Calculations on Cd substituting for Ga (site 3 of 4) in InGaSe2 (space group Pm) (1 in 8) with PBE+D3(BJ) yield a ΔE_sub of 0.81 eV.
With PET-OMat-S (machine-learned potential), we obtain for the point defect Li_Zn in ZnGaAlO4 (space group Imma, orthorhombic) (1-in-4 replacement) a ΔE_sub of 0.72 eV.
Calculations on the point defect O_N (next to 1 Hf, 1 Nb and 4 Zr) in Hf2Zr3NbN6 (space group P2/m, monoclinic) (1-in-12 replacement) with DFT-PBE (remark: doubtful: it includes the strain energy of another functional's geometry) yield a ΔE_sub of -1.03 eV.
With PBE+D3(BJ)-ATM, we obtain for the point defect Te_As in SrAuAs (space group Cmcm, orthorhombic) (1 in every 8, with +3% equibiaxial strain parallel to (10-10) in the ordered crystal's frame) (remark: doubtful: it includes the strain energy of another functional's geometry) a ΔE_sub of 0.10 eV.
Calculations on the point defect Ag_Cu in LiYCu4 (space group F-43m, cubic) (1-in-16 replacement) with DFT-PBEsol yield a ΔE_sub of 0.13 eV.
With BLYP, we obtain for the point defect N_C (site 2 of 6) in ZrSiC2 (space group P3m1, trigonal) (1-in-24 replacement) (remark: doubtful: it includes the strain energy of another functional's geometry) a ΔE_sub of -0.44 eV.
With DFT-PBEsol, we obtain for the point defect F_O (site 2 of 3) in Ta2O5 (space group C2/m, monoclinic) (1-in-20 replacement) a ΔE_sub of 1.27 eV.
Calculations on the point defect Ba_Sr in SrAg2Ge2 (space group I4/mmm, tetragonal) (1-in-5 replacement) with DFT-PBEsol yield a ΔE_sub of 0.04 eV.
Calculations on the point defect Se_S in V5S4 (space group I4/m, tetragonal) (1-in-12 replacement) with DFT-r2SCAN yield a ΔE_sub of 0.82 eV.
With MACE-MPA-0 (machine-learned potential), we obtain for the point defect P_Se (next to 3 Mo) in TaMoS2Se2 (space group P3m1, trigonal) (1-in-8 replacement) (remark: doubtful: it includes the strain energy of another functional's geometry) a ΔE_sub of 1.26 eV.
Calculations on the point defect Al_Ge in Sn2HfGeN4 (space group Cm, monoclinic) (1-in-4 replacement) with BLYP (remark: doubtful: it includes the strain energy of another functional's geometry) yield a ΔE_sub of -2.42 eV.
With LAK, we obtain for the point defect Zn_Ga (site 2 of 2) in ordered Ga0.5Al0.5N (space group P3m1, trigonal) (1-in-8 replacement) (remark: doubtful: it includes the strain energy of another functional's geometry) a ΔE_sub of 2.53 eV.
With MACE-MPA-0+D3(BJ) (machine-learned potential), we obtain for Bi substituting for Ge in GeSiO4 (space group C2221) (1 in 4) a ΔE_sub of 3.29 eV.
With r²SCAN+rVV10, we obtain for the point defect As_Te (site 3 of 6) in BiSb3Te6 (space group P1, triclinic) (1-in-18 replacement) (remark: doubtful: it includes the strain energy of another functional's geometry) a ΔE_sub of 0.89 eV.
With SevenNet-0 (machine-learned potential), we obtain for the point defect Sb_Nb in Li2NbOsO6 (space group R-3, rhombohedral) (1-in-4 replacement) a ΔE_sub of 4.19 eV.
Calculations on Br substituting for S (site 2 of 3) in TiSn3S4Se4 (space group Cm) (1 in 8) with DFT (LDA) (remark: doubtful: it includes the strain energy of another functional's geometry) yield a ΔE_sub of -1.05 eV.
With DFT-PBEsol, we obtain for P substituting for S in a sheet of Ge4SSe3 (1 in 4) (remark: doubtful) a ΔE_sub of 1.43 eV.
Calculations on B substituting for Si in SiO2 (space group I41/amd) (1 in 10) with SevenNet-0+D3(BJ) (machine-learned potential) yield a ΔE_sub of 4.00 eV.
With DFT (LDA), we obtain for the point defect Cl_Se in Mg4P2Se (space group P4/mmm, tetragonal) (1-in-4 replacement) a ΔE_sub of -1.34 eV.
Calculations on the point defect As_O (site 4 of 4) in BaSrTi2O6 (space group Pm, monoclinic) (1-in-18 replacement) with DFT-PBEsol yield a ΔE_sub of 7.98 eV.
With DFT (LDA), we obtain for the point defect Tl_Cs in ordered Cs0.5K0.5F (space group P4/mmm, tetragonal) (1-in-8 replacement) (remark: doubtful: it includes the strain energy of another functional's geometry) a ΔE_sub of 2.20 eV.
Calculations on the point defect Ga_Sn (next to 1 Si and 3 Sn) in ordered Sn0.5Ge0.25Si0.25 (space group R3m, rhombohedral) (1-in-14 replacement) with PET-OMat-S (machine-learned potential) yield a ΔE_sub of -0.34 eV.
Calculations on Sn substituting for Al in AlBNP (space group P3m1) (1 in 9) with MACE-MPA-0+D3(BJ) (machine-learned potential) yield a ΔE_sub of 1.49 eV.
Calculations on the point defect Sn_Ga in In2GaAlO6 (space group R3, rhombohedral) (1-in-4 replacement) with revPBE (remark: doubtful: it includes the strain energy of another functional's geometry) yield a ΔE_sub of 1.45 eV.
Calculations on the point defect Ga_Si in Mg2TiSiO6 (space group R3, rhombohedral) (1-in-4 replacement) with DFT-PBE (remark: doubtful: it includes the strain energy of another functional's geometry) yield a ΔE_sub of 4.45 eV.
Calculations on the point defect Te_P (site 1 of 3) in a sheet of GeP (1-in-18 replacement) with DFT (LDA) (remark: doubtful) yield a ΔE_sub of 0.93 eV.
With SevenNet-0 (machine-learned potential), we obtain for the point defect Al_Sn in TiSnSe4 (space group P3m1, trigonal) (1-in-4 replacement) (remark: doubtful: it includes the strain energy of another functional's geometry) a ΔE_sub of -1.08 eV.
Calculations on C substituting for N in rock-salt TiN (space group Fm-3m) (1 in 16) with DFT-PBEsol yield a ΔE_sub of 1.79 eV.
With DFT-PBE, we obtain for the point defect Cl_S in CoSbS (space group P213, cubic) (1-in-16 replacement) (remark: doubtful: it includes the strain energy of another functional's geometry) a ΔE_sub of 0.96 eV.
Calculations on the point defect Pb_Al in C11b Cr2Al (space group I4/mmm, tetragonal) (1-in-9 replacement) with MACE-MPA-0 (machine-learned potential) yield a ΔE_sub of 2.91 eV.
With DFT-PBEsol, we obtain for the point defect N_O (next to 1 Pd) in Sr2PdO3 (space group Immm, orthorhombic) (1-in-15 replacement) a ΔE_sub of 4.38 eV.
With DFT (LDA), we obtain for the point defect Ga_Sn in ordered Si0.5Ge0.25Sn0.25 (space group P-4m2, tetragonal) (1-in-8 doping, with +2% equibiaxial strain parallel to (001)) (remark: doubtful: it includes the strain energy of another functional's geometry) a ΔE_sub of 0.01 eV.